Calculated properties

According to rev-vdW-DF2, an ordered monolayer of the thiol C12H26S (R-SH → RS* + ½ H2, R = dodecyl) on bare Cu(100) (4.51 molecules per nm², 2 per cell) (remark: not checked against measurements) has a substrate workfunction (WF) before SAM deposition of 4.81 eV.